| compound | space group | method | magnetization M [Bohr magnetons per atom] |
|---|---|---|---|
| orthorhombic Co6CuAg2Al6 | Fmmm, orthorhombic | PBEsol | 0.46 |